Calculated properties

With DLPNO-CCSD(T)/CBS//B3LYP-D4 plus ωB97M-V/SMD solvation, we obtain for the reaction H2O + Si(GeH3)2(OSiH3)2 → Si(OH)(GeH3)(OSiH3)2 + GeH4 in aqueous solution (undissociated solutes at 1 mol L⁻¹ in pure water, no explicit solvent molecules) (remark: checked against only a few measurements) a ΔG of reaction (25 °C) of -106.2 kJ mol⁻¹.
Calculations on the reaction H2O + GaCl2(SbH2)(H2O) → GaCl2(OH)(H2O) + SbH3 in aqueous solution (undissociated solutes at 1 mol L⁻¹ in pure water, no explicit solvent molecules) with r²SCAN-D4/SMD//B3LYP-D4 (remark: checked against only a few measurements) yield a ΔG of reaction (25 °C) of 7.2 kJ mol⁻¹.
Calculations on the aqueous reaction H2O2 + H12Si6 (SMILES [SiH2]1[SiH2][SiH2][SiH2][SiH2][SiH2]1) → H2O + H12OSi6 (SMILES O1[SiH2][SiH2][SiH2][SiH2][SiH2][SiH2]1) (undissociated solutes at 1 mol L⁻¹ in pure water, no explicit solvent molecules) with LC-ωPBE-D3(BJ)/SMD//B3LYP-D4 (remark: checked against only a few measurements) yield a ΔG of reaction (25 °C) of -465.8 kJ mol⁻¹.
With r²SCAN-D4/SMD//B3LYP-D4, we obtain for the reaction of SiF3(NHSiH3) with H3PO4 in aqueous solution to form SiH3(NH2) and SiF3(OP(O)(OH)2) (undissociated solutes at 1 mol L⁻¹ in pure water, no explicit solvent molecules) (remark: checked against only a few measurements) a ΔG of reaction (25 °C) of -9.4 kJ mol⁻¹.
Calculations on the reaction CH3C(O)OOH + SiH4 → CH3COOH + SiH3(OH) in aqueous solution (undissociated solutes at 1 mol L⁻¹ in pure water, no explicit solvent molecules) with DLPNO-CCSD(T)/CBS//B3LYP-D4 plus ωB97M-V/SMD solvation (remark: checked against only a few measurements) yield a ΔG of reaction (25 °C) of -425.6 kJ mol⁻¹.
Calculations on the aqueous reaction Si(OH)3(N(CH3)2) + HF → CH3(NHCH3) + SiF(OH)3 (undissociated molecules at 1 mol/L in pure water, no explicit solvent) with ωB97M-V/SMD//B3LYP-D4 (remark: checked against only a few measurements; the continuum hydrates HF too weakly) yield a ΔG of reaction (25 °C) of -96.8 kJ mol⁻¹ and a ΔE_rxn (electronic) of -89.8 kJ mol⁻¹.
Calculations on the aqueous reaction H2O + Si(OH)2(OSiH3)(CH2SiH3) → SiH3(OH) + Si(OH)3(CH2SiH3) (undissociated molecules at 1 mol/L in pure water, no explicit solvent) with ωB97M-V/SMD//B3LYP-D4 (remark: checked against only a few measurements) yield a ΔG of reaction (25 °C) of 6.5 kJ mol⁻¹ and a ΔE_rxn (electronic) of 21.8 kJ mol⁻¹.
Calculations on the reaction H2O + GeH(GeH3)(SiH3)2 → GeH4 + GeH(OH)(SiH3)2 in aqueous solution (undissociated solutes at 1 mol L⁻¹ in pure water, no explicit solvent molecules) with ωB97M-V/C-PCM//B3LYP-D4 (remark: checked against only a few measurements) yield a ΔG of reaction (25 °C) of 19.9 kJ mol⁻¹.
With r²SCAN-D4/SMD//B3LYP-D4, we obtain for the reaction H2O2 + GeH2(GeH3)2 → H2O + GeH2(GeH3)(OGeH3) in aqueous solution (undissociated solutes at 1 mol L⁻¹ in pure water, no explicit solvent molecules) (remark: checked against only a few measurements) a ΔG of reaction (25 °C) of -334.5 kJ mol⁻¹.
Calculations on the aqueous reaction H3PO4 + Hf(OH)3(NHHf(OH)3) → P(O)(OH)2(OHf(OH)3) + Hf(OH)3(NH2) (undissociated solutes at 1 mol L⁻¹ in pure water, no explicit solvent molecules) with ωB97M-V/C-PCM//B3LYP-D4 (remark: checked against only a few measurements) yield a ΔG of reaction (25 °C) of -51.2 kJ mol⁻¹.
With PBE0-D3(BJ)/SMD//B3LYP-D4, we obtain for the aqueous reaction CH3C(O)OOH + SiH(OH)(GeH3)2 → CH3COOH + Si(OH)2(GeH3)2 (undissociated molecules at 1 mol/L in pure water, no explicit solvent) (remark: checked against only a few measurements) a ΔG of reaction (25 °C) of -426.4 kJ mol⁻¹.
Calculations on the aqueous reaction HF + H4O6Si2 (SMILES O[Si]1(O)O[Si](O)(O)O1) → Si(OH)3(OSiF(OH)2) (undissociated solutes at 1 mol L⁻¹ in pure water, no explicit solvent molecules) with LC-ωPBE-D3(BJ)/SMD//B3LYP-D4 (remark: checked against only a few measurements; the continuum hydrates HF too weakly) yield a ΔG of reaction (25 °C) of -107.9 kJ mol⁻¹.
Calculations on the reaction H2O + Sn(OH)3(OSn(OH)3) → 2 Sn(OH)4 in aqueous solution (undissociated solutes at 1 mol L⁻¹ in pure water, no explicit solvent molecules) with ωB97M-V/SMD//B3LYP-D4 (remark: checked against only a few measurements) yield a ΔG of reaction (25 °C) of -12.3 kJ mol⁻¹ and a ΔE_rxn (electronic) of 21.3 kJ mol⁻¹.
Calculations on the aqueous-phase reaction between H2O and Sn(OH)3(NHSn(OH)3) producing Sn(OH)3(NH2) and Sn(OH)4 (undissociated solutes at 1 mol L⁻¹ in pure water, no explicit solvent molecules) with PBE0-D3(BJ)/SMD//B3LYP-D4 (remark: checked against only a few measurements) yield a ΔG of reaction (25 °C) of -17.5 kJ mol⁻¹.
Calculations on the reaction of H3PO4 with Si(OH)(OSiH3)3 in aqueous solution to form H2O and Si(OSiH3)3(OP(O)(OH)2) (undissociated solutes at 1 mol L⁻¹ in pure water, no explicit solvent molecules) with LC-ωPBE-D3(BJ)/SMD//B3LYP-D4 (remark: checked against only a few measurements) yield a ΔG of reaction (25 °C) of 2.5 kJ mol⁻¹.
With ωB97M-V/C-PCM//B3LYP-D4, we obtain for the aqueous reaction H2O + SiH(OH)(AsH2)(SiH3) → Si(OH)2(AsH2)(SiH3) + H2 (undissociated molecules at 1 mol/L in pure water, no explicit solvent) (remark: checked against only a few measurements) a ΔG of reaction (25 °C) of -86.3 kJ mol⁻¹.
Calculations on the aqueous reaction NH3 + Ge(OH)3(OSiH3) → SiH3(OH) + Ge(OH)3(NH2) (undissociated molecules at 1 mol/L in pure water, no explicit solvent) with LC-ωPBE-D3(BJ)/SMD//B3LYP-D4 (remark: checked against only a few measurements) yield a ΔG of reaction (25 °C) of 22.0 kJ mol⁻¹.
With r²SCAN-D4/SMD//B3LYP-D4, we obtain for the aqueous-phase reaction between H2O and Sn(OH)3(OGa(OH)2(H2O)) producing Ga(OH)3(H2O) and Sn(OH)4 (undissociated solutes at 1 mol L⁻¹ in pure water, no explicit solvent molecules) (remark: checked against only a few measurements) a ΔG of reaction (25 °C) of 1.3 kJ mol⁻¹.
With DLPNO-CCSD(T)/CBS//B3LYP-D4 plus ωB97M-V/SMD solvation, we obtain for the reaction SiF(OSiH3)3 + NH2OH → SiF(ONH2)(OSiH3)2 + SiH3(OH) in aqueous solution (undissociated solutes at 1 mol L⁻¹ in pure water, no explicit solvent molecules) (remark: checked against only a few measurements) a ΔG of reaction (25 °C) of 20.9 kJ mol⁻¹.
With ωB97M-V/C-PCM//B3LYP-D4, we obtain for the reaction HF + SnH3(GeH3) → GeH3F + SnH4 in aqueous solution (undissociated solutes at 1 mol L⁻¹ in pure water, no explicit solvent molecules) (remark: checked against only a few measurements) a ΔG of reaction (25 °C) of -10.6 kJ mol⁻¹.
Calculations on the reaction of Ti(OH)3(OTi(OH)3) with H3PO4 in water to give Ti(OH)3(OP(O)(OH)2) and Ti(OH)4 (undissociated solutes at 1 mol L⁻¹ in pure water, no explicit solvent molecules) with PBE0-D3(BJ)/SMD//B3LYP-D4 (remark: checked against only a few measurements) yield a ΔG of reaction (25 °C) of 0.1 kJ mol⁻¹.
Calculations on the reaction Si(CH3)3(OSiH3) + NH2OH → Si(CH3)3(ONH2) + SiH3(OH) in aqueous solution (undissociated solutes at 1 mol L⁻¹ in pure water, no explicit solvent molecules) with PBE0-D3(BJ)/SMD//B3LYP-D4 (remark: checked against only a few measurements) yield a ΔG of reaction (25 °C) of 20.3 kJ mol⁻¹.
Calculations on the aqueous-phase reaction of Sc(OH)2(OScF(OH)(H2O))(H2O) with HCl to give ScFCl(OH)(H2O) and Sc(OH)3(H2O) (undissociated solutes at 1 mol L⁻¹ in pure water, no explicit solvent molecules) with DLPNO-CCSD(T)/CBS//B3LYP-D4 plus ωB97M-V/SMD solvation (remark: checked against only a few measurements) yield a ΔG of reaction (25 °C) of -27.5 kJ mol⁻¹.
With r²SCAN-D4/SMD//B3LYP-D4, we obtain for the reaction HF + Si(OH)3(OSiH3) → H2O + SiF(OH)2(OSiH3) in aqueous solution (undissociated solutes at 1 mol L⁻¹ in pure water, no explicit solvent molecules) (remark: checked against only a few measurements; the continuum hydrates HF too weakly) a ΔG of reaction (25 °C) of -34.9 kJ mol⁻¹.
Calculations on the reaction HF + Si(GeH3)3(SiH2OH) → SiH2F(OH) + SiH(GeH3)3 in aqueous solution (undissociated solutes at 1 mol L⁻¹ in pure water, no explicit solvent molecules) with DLPNO-CCSD(T)/CBS//B3LYP-D4 plus ωB97M-V/SMD solvation (remark: checked against only a few measurements; the continuum hydrates HF too weakly) yield a ΔG of reaction (25 °C) of -132.4 kJ mol⁻¹.
With DLPNO-CCSD(T)/CBS//B3LYP-D4 plus ωB97M-V/SMD solvation, we obtain for the aqueous-phase reaction between H2O and Ge(OH)3(OGeF2(OH)) producing GeF2(OH)2 and Ge(OH)4 (undissociated solutes at 1 mol L⁻¹ in pure water, no explicit solvent molecules) (remark: checked against only a few measurements) a ΔG of reaction (25 °C) of -6.0 kJ mol⁻¹.
With ωB97M-V/C-PCM//B3LYP-D4, we obtain for the aqueous reaction Si(OH)3(NHBH2) + HF → BH2(NH2) + SiF(OH)3 (undissociated molecules at 1 mol/L in pure water, no explicit solvent) (remark: ωB97M-V favors borates' fluorination far too much, to judge by measurements) a ΔG of reaction (25 °C) of -93.2 kJ mol⁻¹.
With ωB97M-V/SMD//B3LYP-D4, we obtain for the aqueous reaction CH3COOH + Si(OH)(OSiH3)3 → Si(OH)(OSiH3)2(OC(O)(CH3)) + SiH3(OH) (undissociated molecules at 1 mol/L in pure water, no explicit solvent) (remark: checked against only a few measurements) a ΔG of reaction (25 °C) of 25.7 kJ mol⁻¹ and a ΔE_rxn (electronic) of 20.7 kJ mol⁻¹.
With PBE0-D3(BJ)/SMD//B3LYP-D4, we obtain for the reaction H2O2 + SiH(SiH3)3 → H2O + Si(OH)(SiH3)3 in aqueous solution (undissociated solutes at 1 mol L⁻¹ in pure water, no explicit solvent molecules) (remark: checked against only a few measurements) a ΔG of reaction (25 °C) of -385.7 kJ mol⁻¹.
With LC-ωPBE-D3(BJ)/SMD//B3LYP-D4, we obtain for the reaction H2O + Zr(OH)3(NHZrF3) → Zr(OH)3(NH2) + ZrF3(OH) in aqueous solution (undissociated solutes at 1 mol L⁻¹ in pure water, no explicit solvent molecules) (remark: checked against only a few measurements) a ΔG of reaction (25 °C) of -67.5 kJ mol⁻¹.
Calculations on the reaction H2O + GeH4 → H2 + GeH3(OH) in aqueous solution (undissociated solutes at 1 mol L⁻¹ in pure water, no explicit solvent molecules) with r²SCAN-D4/SMD//B3LYP-D4 (remark: checked against only a few measurements) yield a ΔG of reaction (25 °C) of -1.9 kJ mol⁻¹.
Calculations on the aqueous-phase reaction of Sc(OH)2(NHSc(OH)2(H2O))(H2O) with HCl to give Sc(OH)2(NH2)(H2O) and ScCl(OH)2(H2O) (undissociated solutes at 1 mol L⁻¹ in pure water, no explicit solvent molecules) with ωB97M-V/SMD//B3LYP-D4 (remark: checked against only a few measurements) yield a ΔG of reaction (25 °C) of -118.3 kJ mol⁻¹ and a ΔE_rxn (electronic) of -111.0 kJ mol⁻¹.